Simulation summary

Q: What does r²SCAN+SOC give for the W_Zr defect in ZrSi2 (space group C2/c) (1/10 substitution)?
A: The density of electronic states g(E) within roughly 0.4 eV on either side of the Fermi level is 0.316 states/eV per atom.

Q: What does r2SCAN meta-GGA give for the neutral V_Zr defect in ZrTiPd (space group P4/mmm) (cell size N_atoms = 54)?
A: The density of electronic states g(E) within roughly 0.4 eV on either side of the Fermi level is 0.802 states/eV per atom.

Task: estimate the SOGGA result for the neutral H_i defect in Ca3N (space group P6_3/mcm) (cell size N_atoms = 24).
Answer: density of electronic states g(E) within roughly 0.4 eV on either side of the Fermi level 0.515 states/eV per atom

Task: estimate the GGA-PBEsol result for the neutral V_Zn defect (next to 4 Cu, 2 Rh and 6 Zn) in RhCu2Zn5 (space group C2/m) (cell size N_atoms = 32).
Answer: density of electronic states g(E) within roughly 0.4 eV on either side of the Fermi level 0.289 states/eV per atom